First-principles data

r²SCAN+rVV10 predicts that CuHfInSe3 (Cmcm) has a calculated maximum bandgap in the neighbourhood of the Fermi energy of 0.712 eV and a calculated HOMO-LUMO gap of 0.712 eV.
r2SCAN gives a (110) slab of CaLa2Mg (P4/mmm) (14.1 Å thick film) a surface energy γ of 0.69 J/m².